First-principles data

At the PBEsol level, IrNiSi4 (R-3m) shows a volume of 14.2 Å³ per atom. According to LDA, TiZrPb2O6 (P4mm) has a volume of 13.0 Å³ per atom.